First-principles data

When neutral V$_{\mathrm{Ba}}$ in Ba$_2$Se$_4$Si in P2$_1$/m (site 2e at 0.3 0.25 0.58, Ba-rich) is calculated with r2SCAN+rVV10, the defect formation energy (no ionic relaxation) is 7.49 eV.
We ran r2SCAN+rVV10 with HSE06 band edges on interstitial Ru in 2H-WSe2 in P63/mmc and found that its charge-state transition level (−/2−) referenced to the VBM is 1.21 eV and its charge-state transition level (−/2−) under the CBM is 0.30 eV.
We ran r2SCAN meta-GGA on FeB-type PtY(100) surface in Pnma (Pt-terminated, with Y beneath) and found that its vacuum work function is 3.9 eV.
When Mg on Cu's site in NaLi2CuBr4 in I-42m is calculated with r2SCAN+rVV10 with HSE06 band edges (remark: further charges may be stable), the number of unpaired spins in charge state +1 is 0.00 and the number of unpaired spins in charge state 0 is 1.
We ran r2SCAN meta-GGA on the (110) surface of Co3Al2B2 in Cmmm (ending in half a plane of Co over Co and B) and found that its isotropic surface stress f (tensile positive) is 0.9 N/m.
When MgPrPt(11$\bar{2}$0) surface in P$\bar{6}$2m (terminated by half a layer of Mg, with 2 Pr beneath) is calculated with r2SCAN meta-GGA, the vacuum work function is 2.7 eV.
We ran r2SCAN+U on the (010) surface of La2TiVO6 in P21/c (ending in O over O and La) and found that its outward relaxation of surface O atoms relative to the slab center is -0.27 angstrom.
We ran r2SCAN with HSE06 band edges on interstitial H in SrAl2O4 in P21 (in the growth that favours it most) and found that its E$_{form}$ at the VBM (q = +1) is -1.98 eV and its E$_{form}$ at the VBM (q = -1) is 6.19 eV.
When C$_{\mathrm{P}}$ in AsB$_2$P in P$\bar{4}$m2 is calculated with r2SCAN with HSE06 band edges, the acceptor ionization energy (0/−) is 0.06 eV and the charge-state transition level (0/−) under the CBM is 1.75 eV.
When a random solid solution of Mg$_{0.938}$Cu$_{0.062}$O in Fm$\bar{3}$m is calculated with r2SCAN meta-GGA, the average volume per atom is 9 A^3/atom.
When H$_{\mathrm{i}}$ in AlMnSi in I4mm is calculated with r2SCAN with HSE06 band edges, the charge-state transition level (+/0) referenced to the VBM is 1.45 eV and the donor ionization energy (+/0) is 0.60 eV.
We ran r2SCAN meta-GGA on the (10-1) surface of Ba2Bi2O5 in P21/c (ending in BaO over Bi, from the bulk band edges) and found that its conduction band minimum below the vacuum level is 1.8 eV.